hydroxylated α-cristobalite SiO2(101) surface with a single-silanol density of 4.9 OH/nm², etch step (*NH)2(*O)SiF + CH3F(g) → (*NH)(*O)SiF2 + *NH(CH3) (CH3F breaking the Si-N back bond; NH in place of two of the site's O neighbours), 1.63 nm² cell by ωB97M-V//r²SCAN+rVV10 with a CCSD(T) cluster correction (remark: r2SCAN+rVV10 missed its lab check on barriers; a lower path may exist) -> activation energy E_a, referenced to the adsorbed state 3.27 eV, TS energy relative to separated reactants 2.79 eV, energy barrier of the back reaction from an intermediate 2.94 eV
dimer-reconstructed Si(100)-(2×1) surface with each dimer atom capped by one H, etch step (*Si)2(*SiH)SiH + HF(g) → (*Si)2(*SiH)SiF + H2(g) (HF replacing H), 1.18 nm² cell by r²SCAN+rVV10 (remark: this method missed its lab check on barriers) -> activation energy E_a, referenced to the adsorbed state 1.32 eV, TS energy relative to separated reactants 1.09 eV, barrier for the reverse step, starting from the adsorbed products 2.16 eV, max_(i<j) (E_j − E_i) along the reaction path, including desorption 1.32 eV